DFT results

We ran PBEsol on ordered Sn0.5Ge2.5N4 (space group Pm) and found that its mean electronic dielectric constant ε_∞ is 5.502 and its mean long-wavelength refractive index is 2.346. When a (10-10)-oriented surface of GaF3 (gallium fluoride) (space group R-3c) (d_slab = 5.7 Å) is calculated with PBE (remark: doubtful: it includes the strain energy of another functional's geometry), the γ_surf is 0.6 J m⁻². When LuF3 (space group P-3c1) is calculated with optB88-vdW, the computed minimum direct energy gap is 7.873 eV. We ran PET-MAD-S 1.6 (machine-learned potential) on a free-standing 2D crystal of Pt3Se5S (space group R3) (thickness 1 layer) (remark: doubtful: it includes the strain energy of another functional's geometry) and found that its formation energy is -0.4 eV atom⁻¹. When the neutral point defect V_Na in CaNa2OF2 (space group P4/mmm) (24-atom supercell, referenced to the pure elements) is calculated with optB88-vdW, the defect formation enthalpy ΔH_f is 3.4 eV. We ran PBE on Ni2Cu3 (space group Immm) and found that its formation energy is 0.0 eV atom⁻¹. We ran PBE+D3(BJ) on the zinc blende aluminum phosphide(110) surface (d_slab = 5.8 Å) and found that its IP is 5.6 eV. We ran PBEsol on CaMgH4 (space group I41md) (remark: doubtful: the cell and its end members may not have kept one structure) and found that its ΔH_mix relative to MgH2 (P42/mnm) and CaH2 (P42/mnm) is 16.64 meV atom⁻¹. When the point defect Sb_Te (site 3 of 3) in ordered TiS0.5Se0.75Te0.75 (space group P3m1) (1 in every 9 substituted) is calculated with PBE+D3(BJ), the near-Fermi-level density of states (DOS, window half-width ≈ 0.4 eV) is 0.672 states/eV per atom. We ran r2SCAN on Cd substituting for Na (site 2 of 3) in NaAgCl2 (space group P3m1) (16.7% Cd) (remark: doubtful: the moment doesn't fit the electron count, so bands are partly filled on this k-mesh) and found that its cell spin magnetic moment is 0.612 Bohr magnetons and its highest spin magnetic moment among all atomic sites is 0.228 Bohr magnetons. When the Cu2Ni(001) surface (space group I4/mmm) (d_slab = 5.3 Å) is calculated with PBEsol, the mean NN distance is 2.455 angstrom, the distance between the top and bottom atomic planes of the slab is 3.409 angstrom and the shortest interatomic contact is 2.455 angstrom. When a free-standing 2D crystal of ordered InBr0.25Cl0.75 is calculated with rSCAN, the electron affinity is 2.5 eV. We ran rSCAN on a sheet of PbTiBr6 (space group R3) (4 layers) (remark: doubtful) and found that its IP is 7.2 eV. We ran SevenNet-0 (machine-learned potential) on ordered Cs0.5Rb1.5LiInCl6 (space group R3m) and found that its formation energy is -1.7 eV atom⁻¹. When the point defect Au_Pt in MnP-type platinum silicide (1 in every 16 substituted) is calculated with PW91 (remark: doubtful: it includes the strain energy of another functional's geometry), the substitution energy E_sub is 1.8 eV. When the Cu4Ni(100) surface (space group C2/m) (d_slab = 10.7 Å) is calculated with LDA, the near-Fermi-level density of states (DOS, window half-width ≈ 0.2 eV) is 0.482 states/eV per atom.